Simulation summary

When substitutional Al at the Ti site 3.1 Å below the Si/Ti-terminated TiSi(210) surface (axes b < c < a) is calculated with r²SCAN+rVV10 on rescaled rev-vdW-DF2 geometries (remark: the same calculation in rev-vdW-DF2 missed its lab check on pure metals), the substitution energy of Al for Ti relative to bulk Al and bulk Ti is 2.69 eV and the segregation energy E_seg with respect to the same type of site at a depth of 5.1 Å (negative if this site is favoured) is -0.21 eV. When the reaction W((CH3)3CN)2(N(CH3)2)2(g) + Si2H6(g) → WSi2(s) + 2 CH3C(CH2)CH3(g) + 2 CH3NCH2(g) + 2 H2(g) + 2 NH3(g) is calculated with rev-vdW-DF2 (remark: this method missed its lab check, putting depositions too far uphill), the reaction energy without zero-point or thermal corrections is 1.23 eV, the free energy of reaction, ΔG_r, at 200 °C and a partial pressure of 1 bar for each gas is -3.06 eV, the free energy of reaction, ΔG_r, at 300 °C and a partial pressure of 1 bar for each gas is -3.89 eV and the free energy of reaction, ΔG_r, at 400 °C and a partial pressure of 1 bar for each gas is -4.73 eV. When one Ca atom on free-standing graphene with a six-atom hole (one ring) whose 6 rim atoms are replaced by N is calculated with r²SCAN+rVV10 (remark: this method missed its lab check), the E_b at the lowest-energy site, relative to the free atom (positive = bound) is 7.50 eV, the relative energy of the deepest site (zero: Ca atom in its bulk) is -5.26 eV and the ΔE at the most stable site, relative to an adatom on the defect-free sheet is -6.30 eV. We ran HSE06 on interstitial C in beta-Ga2O3 (C2/m) (net spin 0 μB at charge +4 and 1 μB at charge +3) (remark: one charge is never the lowest (negative U)) and found that its generalized coordinate change ΔQ, charge states +4/+3 is 2.93 amu^½ Å and its max. atomic displacement, +4/+3 is 0.24 Å. When the bond scission of adsorbed BHI2 that gives BHI* and I* on molybdenum (321) is calculated with harmonic transition-state theory on rev-vdW-DF2 (remark: this method missed its lab check on barriers; no saddle, as the path falls straight to the products; further bonds break past the saddle), the lg(k_fwd/s⁻¹) at 200 °C is 12.5, the lg(k_fwd/s⁻¹) at 300 °C is 12.5, the lg(k_fwd/s⁻¹) at 400 °C is 12.5, the log10 k_b (s⁻¹ per site, unit coverages) at 300 °C is -15.4 and the log₁₀ of the surface reaction probability per collision from the gas phase at 300 °C is 0.0. When the gas-phase ion-pair formation e⁻ + GeCl3(OEt) → GeCl3⁻ + OEt⁺ (rearranged) + e⁻ is calculated with ωB97M-V//ωB97X-D3(BJ) (remark: not checked against measurements), the thermochemical threshold at 0 K is 5.98 eV. We ran r²SCAN+SOC on lutetium copper germanide (Lu3Cu4Ge4) (Immm) (crystal structure from r²SCAN, cell edges a, b, c in order of increasing length) and found that its ρ₀λ product along a (constant mean free path approximation) is 21.6 ×10⁻¹⁶ Ω m², its (ρ₀λ)_b, constant mean free path is 31.2 ×10⁻¹⁶ Ω m², its product of bulk resistivity and electron mean free path for current along c, with constant mean free path is 45.0 ×10⁻¹⁶ Ω m² and its ρλ (constant λ, from direction-averaged σ) is 29.9 ×10⁻¹⁶ Ω m². When an In atom (neighbours O at 2.07, 2.09, 2.18 and 2.26 Å; H at 2.33 Å; nearest metal Zn at 2.84 Å; 1.97 Å from the defect) at an O vacancy holding one H (charge 0; as H on metal; the missing O was bonded to 2 In and 1 Zn; nearest metals In at 2.0 Å, In at 2.0 Å, Zn at 3.0 Å, Zn at 3.3 Å and In at 3.7 Å) in non-crystalline In-Zn oxide of metal composition In:Zn = 2:1 is calculated with LAK on r²SCAN geometries (remark: a learned potential made the glass; it may ionize in a larger cell; this form is never the stable one in HSE06), the s contribution to the local spin moment in the PAW sphere is 0.010 electrons, the spin-up minus spin-down p occupancy of the atom's PAW sphere is 0.010 electrons and the d spin density integrated over the atom's PAW sphere is 0.005 electrons. When the reaction MoO2Cl2 → MoO2Cl* + Cl* (dissociative adsorption) on bare Cu(100) facet (1.01 nm² surface cell) is calculated with r²SCAN+rVV10 (remark: not checked against measurements), the precursor-state adsorption energy before reaction (negative = bound) is -2.10 eV, the energy of the product relative to the separated reactants is -2.18 eV and the reaction energy ΔE, separated reactants → product, at the most favorable site found is -2.49 eV. When an N atom (in H3N2; bonded to H and N, and to 2 Ru of the surface) of the adsorbed product of the step N2H4 → NHNH2* + H* (N2H4 dissociates at a bond to H) on Ru(0001), with a quarter layer of O in hcp hollows (2×2) (coverage 0.99 per nm²) is calculated with r²SCAN ΔSCF on r²SCAN+rVV10 geometries (remark: the product may have lower forms), the N 1s core-level binding energy (CLBE, Fermi-level reference, aligned to one measured peak) is 399.32 eV. When an isolated neutral Kr–La atom pair (lowest-energy state found, μ > 0 for La(δ+) polarity) is calculated with scalar-relativistic r²SCAN, the net electric dipole at a pair distance of 1.4 Å is -1.57 D, the net electric dipole at a pair distance of 1.5 Å is -0.82 D, the net electric dipole at a pair distance of 1.6 Å is -0.18 D, the net electric dipole at a pair distance of 1.8 Å is 0.01 D, the net electric dipole at a pair distance of 2 Å is -0.22 D and the net electric dipole at a pair distance of 2.2 Å is -0.91 D. We ran HSE06 on Si(Hf) in hafnium zirconium oxide (HfZrO4) (Pc) (polar orthorhombic phase, Hf and Zr in alternate (001) planes, charge -1, spin 1/2, about C1 symmetry, nucleus: Si with 3 O at 1.67 to 1.70 Å, part of the defect and with the most spin) (remark: the isotropic part lacks core polarization) and found that its ²⁹Si isotropic hyperfine coupling constant is -1706 MHz and its anisotropic HF interaction constant b for ²⁹Si (defined by A∥ = a + 2b) is -58.9 MHz.